{"compound": "Sn2Ge2RuP4", "space_group": "P1", "method": "LDA", "remark": "doubtful: it includes the strain energy of another functional's geometry", "enthalpy of mixing ΔH_mix from the P1 end members Ge4RuP4 and Sn4RuP4 [meV atom⁻¹]": 34.15}